First-principles data

## Sr$_4$Bi$_2$O (P2$_1$/m, monoclinic), p-type conduction
r2SCAN+SOC results
remark: The undoped crystal's own electrons and holes change the coefficient by 10 μV/K or more up to 10¹⁹ per cm³ at 600 K and up to 10²⁰ at 900 K, and the second set's often at heavier doping and lower temperature too. Those values, of which some even have their sign reversed, hang on the gap, and on giving electrons and holes the same relaxation time. r2SCAN usually makes a gap too narrow. HSE06 gives these bands a gap of 0.14 eV
thermoelectric power at 300 K and a carrier density of 1e+18 cm⁻³: 332 uV/K
thermoelectric power at 300 K and a carrier density of 1e+19 cm⁻³: 178 uV/K
thermoelectric power at 300 K and a carrier density of 1e+20 cm⁻³: 80 uV/K
thermoelectric power at 300 K and a carrier density of 1e+21 cm⁻³: 26 uV/K

## Ag$_2$InAlO$_4$ (P-3m1, trigonal), conduction electrons
r2SCAN+SOC results
remark: The undoped crystal's own electrons and holes change the coefficient by 10 μV/K or more up to 10¹⁸ per cm³ at 900 K, and the second set's often at heavier doping and lower temperature too. Those values hang on the gap, and on giving electrons and holes the same relaxation time. r2SCAN usually makes a gap too narrow. HSE06 gives these bands a gap of 2.03 eV
thermoelectric power at 300 K and a carrier density of 1e+18 cm⁻³: -376 uV/K
thermoelectric power at 300 K and a carrier density of 1e+19 cm⁻³: -188 uV/K
thermoelectric power at 300 K and a carrier density of 1e+20 cm⁻³: -57 uV/K